Simulation summary

crystal; case; method; remark; mixing energy relative to isostructural InSe and GaSe sheets [meV per atom]
ordered In₀.₅Ga₀.₅Se; two-dimensional structure; revPBE; doubtful: it includes the strain energy of another functional's geometry; 8.920